First-principles data

| formula | case | functional | remark | result |
|---|---|---|---|---|
| *CH₂C(C)C(C)CH₂O → *CH₂C(C)C(C)CHO + *H over Ru(0001) | - | RPBE//rev-vdW-DF2 | not checked against measurements | ΔE of reaction with adsorbates at infinite separation -0.22 eV |
| clean (110) facet of Mo | reaction HfCl4 → HfCl3* + Cl* at a full inhibitor layer of butanal (bound by butanal → C4H7O* + ½ H2; 5.9 per nm²), surface cell area 1.54 nm² | r2SCAN+rVV10 | not checked against measurements; a product has no bond to the surface, and might desorb; includes a rearrangement of the surface | adsorbed-product state energy with respect to the isolated reactants -0.85 eV |